When a polar o-phase (Pca21) ZrO2 (001) film with 6 layers of metal ions and vacuum on both sides (c polar, 53 Å² 1×2 cell, 2 × (OH⁻ on the P+ surface, H⁺ on the P− surface), 2 Gd replacing Zr in the outermost cation layer at P−, 1 oxygen vacancy per cell) is calculated with r2SCAN+rVV10 (remark: not checked against measurements; includes a lasting rearrangement of the host), the dopant formation energy with bixbyite Gd2O3 as source and monoclinic ZrO2 as sink is -0.381 eV per Gd.
When a freestanding HfO2 membrane with (111) faces and 6 cation layers, derived from the monoclinic P21/c polymorph (Hf-site Gd doping in the second metal layer, 2 Gd and 1 vacant O site per 49 Å² of film, uncapped) is calculated with PBEsol on r2SCAN+rVV10 geometries (remark: not checked against measurements), the dopant formation energy with bixbyite Gd2O3 as source and monoclinic HfO2 as sink is 0.115 eV per Gd and the Δ(E_vac,near − E_vac,far) on doping (faces near to and far from the dopants) is -0.75 eV.